Simulation summary

[r²SCAN] orthorhombic ordered Sn0.5Ge0.5 (Pmma, No. 51), (0 0 1)-oriented surface, 6.3 Å film with H-terminated surfaces: ionization potential (IP) = 5.12 eV
[PBE] stolzite (PWO), (0 0 1)-oriented surface, thickness t = 11.9 Å: ionization potential (IP) = 6.91 eV
[rev-vdW-DF2] monoclinic MoSSe (Cm, No. 8), sheet, 3 layers thick (remark: doubtful): ionization potential (IP) = 5.43 eV
[PBE0@PBE] ordered GeTe0.25S0.75, sheet: ionization potential (IP) = 5.12 eV
[PBEsol] BiCuSeO (P4/nmm), (100) surface, 4.0 Å film: ionization potential (IP) = 4.00 eV
[HSEsol] trigonal HgZnSSe (P3m1, No. 156), (11-20)-oriented surface, thickness t = 6.0 Å: ionization potential (IP) = 6.38 eV
[HSE06] monoclinic indium monoselenide (C2/m, No. 12), sheet, 1-layer-thick film: ionization potential (IP) = 5.89 eV
[LDA] hexagonal sodium tin nitride NaSnN (P6_3mc, No. 186), (11-20)-oriented surface, thickness t = 10.0 Å: ionization potential (IP) = 3.63 eV
[PW91] tetragonal ordered Mg0.5Cd0.5O (P4/mmm, No. 123), (1 1 0)-oriented surface, thickness t = 6.9 Å: ionization potential (IP) = 4.33 eV
[PBEsol] monoclinic magnesium cadmium zinc sulfide MgCd2ZnS4 (Cm, No. 8), (0 1 0)-oriented surface, thickness t = 10.0 Å: ionization potential (IP) = 6.16 eV
[HSE06@PBE] orthorhombic Ge2N2O (Cmc2_1, No. 36), (0 1 0)-oriented surface, thickness t = 5.8 Å: ionization potential (IP) = 7.26 eV
[PBE] orthorhombic ordered GaAs0.5Sb0.5 (Pmc2_1, No. 26), (0 1 0)-oriented surface, thickness t = 21.9 Å: ionization potential (IP) = 4.44 eV
[WC] orthorhombic ordered In0.5Ga0.5S (Pmn2_1, No. 31), (1 0 0)-oriented surface, thickness t = 9.4 Å: ionization potential (IP) = 5.66 eV
[LDA] MoO3 (molybdenum(VI) oxide), P-on-O substitution (site 1 of 3) in a sheet, 4.17% P substitution (remark: doubtful): ionization potential (IP) = 7.44 eV
[PBE+SOC] trigonal Te (P3121), (0001) surface, 6.0 Å film: ionization potential (IP) = 5.57 eV [experiment: Te (P3121): ionisation energy = 4.9 eV (sum of gap and electron affinity)]
[LDA] tetragonal ordered Sn0.25Si0.25Ge0.5 (I-42d, No. 122), (1 1 0)-oriented surface, 4.2 Å film with H-terminated surfaces: ionization potential (IP) = 4.81 eV
[HSE06@PBE] indium selenide In2Se5, sheet: ionization potential (IP) = 5.91 eV
[PBEsol] LiScS2 (R-3m), (11-20) surface, 3.7 Å film: ionization potential (IP) = 6.28 eV
[LDA] monoclinic ordered ZnS0.5Se0.5 (Cm, No. 8), (0 1 0)-oriented surface, thickness t = 7.8 Å: ionization potential (IP) = 6.09 eV
[HSEsol] trigonal Ga2BSbAs2 (P3m1, No. 156), (11-20)-oriented surface, thickness t = 9.7 Å: ionization potential (IP) = 5.24 eV
[rVV10] monoclinic ScBiSb2Te6 (Cm, No. 8), sheet, 1-layer-thick film (remark: doubtful): ionization potential (IP) = 5.60 eV
[SCAN] PbBr2 (lead(II) bromide), sheet: ionization potential (IP) = 7.33 eV
[LDA] trigonal InGaNAs (P3m1, No. 156), (11-20)-oriented surface, thickness t = 5.3 Å: ionization potential (IP) = 4.88 eV
[WC] orthorhombic cesium barium iodide CsBaI3 (Pnma, No. 62), (0 0 1)-oriented surface, thickness t = 10.1 Å: ionization potential (IP) = 5.34 eV